Calculated properties

Task: estimate the HSE06 result for the (001) surface plane of inverse perovskite Ba3GeO (Pnma) (t_film = 11.2 Å).
Answer: ionization energy 1.8 eV

Q: What does HSEsol give for a two-dimensional (2D) nanosheet of CoAgCl3?
A: The ionization energy is 7.4 eV.